At the PBE level, L12 FeNi$_{3}$ ([001] axis strained uniaxially by +1%) shows a magnetization M of 1.16 μB per atom. In experiments on unstrained FeNi3 (Cu3Au type, Pm-3m), the saturation moment per atom is 1.2 μB (0 K, ordered state).